r2SCAN+rVV10 run on rhombohedral In2TlNaSe4 [R-3m] finished: ΔE_f = -0.83 eV/atom